Calculated properties

SevenNet-0+D3(BJ) (machine-learned potential) predicts that orthorhombic ruthenium sesquisilicide (strained +3.6% in shear between [001] and [100]) has an energy relative to the unstrained cell of 3.416 meV/atom and a shear stress of 2.237 GPa.